When K2LaTh5O11N [Cm] is calculated with HSE06 hybrid DFT, the net moment is 0.0 μB per atom.
When tetragonal Bi<sub>4</sub>Ti<sub>3</sub>O<sub>12</sub> is calculated with r2SCAN meta-GGA, the net moment is 0.0 μB per atom.